{"formula": "chalcopyrite CuGaTe2", "sg": "I-42d", "case": "Pt replacing Cu, 1/8 substitution", "xc": "HSE", "computed largest spacing between adjacent energy levels near the Fermi level [eV]": 0.819, "computed E_LUMO − E_HOMO [eV]": 0.000, "lab value": "undoped CuGaTe2 (chalcopyrite, I-42d): band gap 1.23 eV"}
{"formula": "In6Ga2As5Sb3", "sg": "Pm", "case": "Sn substituting for As (site 3 of 5), 1 in 10", "xc": "r²SCAN", "substitutional energy [eV]": 1.11}
{"formula": "Fe1 Pt2 Ti1", "case": "slab cut parallel to the (100) plane, ~8 Å slab cut parallel to the {110} planes of the tetragonal parent structure", "xc": "r²SCAN", "remark": "doubtful", "WF [eV]": 4.63}
{"formula": "trigonal Al1 As3 Ga5 N3", "sg": "P31m", "case": "(10-10) surface, slab thickness = 10.7 Å", "xc": "vdW-DF-cx", "E_vac − E_CBM [eV]": 4.27}
{"formula": "tetragonal N4 Sc4 Zr1", "sg": "I4/m", "xc": "HSE", "DOS near EF (about ±0.4 eV) [states/eV per atom]": 0.276}
{"formula": "Hf5Ru4In", "sg": "P4/mmm", "xc": "GGA-PBEsol", "enthalpy of formation [eV/atom]": -0.62}
{"formula": "orthorhombic Nb2 Si6 W1", "sg": "C222", "case": "neutral W vacancy, 36-site supercell, all Δμ = 0 relative to the elemental phases", "xc": "PET-MAD-S 1.6 (machine-learned potential)", "defect formation enthalpy ΔHf [eV]": 2.96}
{"formula": "NbPt5Pd2", "sg": "I4/mmm", "case": "Mo substituting for Nb, 1 in 5", "xc": "HSE", "DOS near EF (about ±0.4 eV) [states/eV per atom]": 0.672}
{"formula": "tetragonal Ge2 Ta1 V2 Zr1", "sg": "P4mm", "case": "neutral Ge vacancy (next to 4 Ta, 4 V and 1 Zr), 24 atoms per supercell", "xc": "HSE", "DOS near EF (about ±0.4 eV) [states/eV per atom]": 0.423}
{"formula": "monoclinic Mo1 N2 Ti3", "sg": "C2/m", "case": "(110) surface, slab thickness = 11.3 Å", "xc": "r2SCAN+SOC", "DOS near EF (about ±0.2 eV) [states/eV per atom]": 0.663}
{"formula": "trigonal Pt4 S2 Se5 Te1", "sg": "P3m1", "xc": "r²SCAN", "DOS near EF (about ±0.4 eV) [states/eV per atom]": 0.248}
{"formula": "trigonal Pd1 Te2", "sg": "P-3m1", "case": "Cd replacing Pd, 16.7% Cd-doped", "xc": "HSE", "DOS near EF (about ±0.4 eV) [states/eV per atom]": 0.368}
{"formula": "orthorhombic O5 Ta2", "sg": "Pbam", "xc": "GGA-PBEsol", "enthalpy of formation [eV/atom]": -2.81, "lab value": "O5 Ta2 (phase not stated): formation enthalpy -2089.2 kJ/mol"}
{"formula": "monoclinic Ca4 In1 Pd1", "sg": "C2/c", "case": "(001) surface, slab thickness = 11.2 Å", "xc": "r2SCAN+rVV10", "remark": "doubtful: it includes the strain energy of another functional's geometry", "surface energy σ [J/m2]": 0.78}
{"formula": "monoclinic S4 Se2 Sn3", "sg": "C2/m", "xc": "r2SCAN+D3(BJ)", "remark": "doubtful", "CBM effective mass [m₀]": 0.40}
{"formula": "Pd3Au7", "sg": "C2/m", "xc": "BEEF-vdW", "DOS near EF (about ±0.4 eV) [states/eV per atom]": 0.378}